DFT results

monoclinic ordered Sb2S1.5Te1.5 [#8] / PBE+D3(BJ) / electron band mass: 0.26 m_0